Simulation summary

compound & symmetry & case & functional & remark & result \\
\hline
CsSH & I4/m & (101) surface, ending in H over CsS2H & r2SCAN+rVV10 & - & position of filled surface states above the valence band edge 0.12 eV; mean tensile surface stress (τ$_{11}$ + τ$_{22}$)/2 0.2 N/m \\
scheelite-type CaSeO$_4$ & - & - & r2SCAN with HSE06 band edges & only lower bounds & p-type pinning energy E$_{pin}$(p) − E$_{VBM}$ 1.88 eV; n-type doping limit below the CBM 1.18 eV \\